First-principles data

Sn4NbTa (space group I422), (110) in-plane biaxial strain of +4.5%, no out-of-plane cell relaxation | DFT (r2SCAN) | mean distance to the nearest neighbour 2.984 Å | shortest distance from Sn to its first shell of neighbours 2.969 Å | longest distance from Sn to its first shell of neighbours 3.777 Å
MoNb2TaS8 (space group P-6m2), ε = +4.5% along [1-100], all other strain components zero | r²SCAN+D3(BJ) | mean distance to the nearest neighbour 2.462 Å | shortest distance from Mo to its first shell of neighbours 2.437 Å | longest distance from Mo to its first shell of neighbours 2.477 Å
RhNiCs2S4 (space group P2/c), ε = -3% along [010], all other strain components zero | DFT (r2SCAN) | mean distance to the nearest neighbour 2.618 Å | shortest distance from Cs to its first shell of neighbours 3.322 Å | longest distance from Cs to its first shell of neighbours 3.683 Å
Cu3Ti-type SnCu3, +4.5% shear deformation between [010] and [100] | DFT (r2SCAN) | mean distance to the nearest neighbour 2.595 Å | shortest distance from Cu to its first shell of neighbours 2.573 Å | longest distance from Cu to its first shell of neighbours 2.964 Å
HgSn3Pb2Te6 (space group C2/m), ε = -2.4% along [010], all other strain components zero | DFT (r2SCAN) | mean distance to the nearest neighbour 3.118 Å | shortest distance from Hg to its first shell of neighbours 3.103 Å | longest distance from Hg to its first shell of neighbours 3.310 Å
NbRbCs2OF5 (space group I4mm), (100) in-plane biaxial strain of +2%, no out-of-plane cell relaxation | DFT (r2SCAN) | mean distance to the nearest neighbour 2.324 Å | shortest distance from O to its first shell of neighbours 1.784 Å | longest distance from O to its first shell of neighbours 1.784 Å
Pd3Y2Zn (space group P4/mmm), constrained to the MgY2Pd3 lattice | DFT (r2SCAN) | mean distance to the nearest neighbour 2.899 Å | mean distance from the Zn site to its 8 nearest neighbours 2.781 Å
In8CuAuNi2 (space group P422), +2.25% shear deformation between [001] and [110] | DFT (r2SCAN) | mean distance to the nearest neighbour 2.694 Å | shortest distance from Cu to its first shell of neighbours 2.655 Å | longest distance from Cu to its first shell of neighbours 2.964 Å
Pt4W (space group I4/m), (110) in-plane biaxial strain of +2.4%, no out-of-plane cell relaxation | DFT (r2SCAN) | mean distance to the nearest neighbour 2.768 Å | shortest distance from Pt to its first shell of neighbours 2.763 Å | longest distance from Pt to its first shell of neighbours 2.981 Å
InIr7 (space group Fm-3m), constrained to the Pt7In lattice | DFT (r2SCAN) | mean distance to the nearest neighbour 2.815 Å | mean distance from the Ir site to its 12 nearest neighbours 2.815 Å
ZnLaGeI (space group R-3m), (0001) in-plane biaxial strain of +3.6%, no out-of-plane cell relaxation | HSE06+D3 | mean distance to the nearest neighbour 2.907 Å | shortest distance from Zn to its first shell of neighbours 2.636 Å | longest distance from Zn to its first shell of neighbours 2.689 Å
MoNbS4, isolated sheet | DFT (r2SCAN) | mean distance to the nearest neighbour 2.420 Å | height between the outermost atoms 3.081 Å | lattice constant a 5.676 Å | lattice constant b 6.560 Å | mean distance from the Nb site to its 6 nearest neighbours 2.463 Å
NbHf2Se6 (space group C2/m), constrained to the Hf2VSe6 lattice | rev-vdW-DF2 | mean distance to the nearest neighbour 2.635 Å | mean distance from the Nb site to its 6 nearest neighbours 2.622 Å
GaNi3 (space group I4/mmm), ε = +1.5% along [110], all other strain components zero | DFT (r2SCAN) | mean distance to the nearest neighbour 2.479 Å | shortest distance from Ga to its first shell of neighbours 2.479 Å | longest distance from Ga to its first shell of neighbours 2.614 Å
Cs2MgGe (space group Cmcm), on the lattice of Cs2MgPb | DFT (r2SCAN) | mean distance to the nearest neighbour 3.373 Å | mean distance from the Ge site to its 2 nearest neighbours 2.645 Å
Nb2SrBa3O9 (space group P-3m1), +2.25% shear deformation between [0001] and [11-20] | DFT (r2SCAN) | mean distance to the nearest neighbour 2.165 Å | shortest distance from Nb to its first shell of neighbours 1.887 Å | longest distance from Nb to its first shell of neighbours 1.901 Å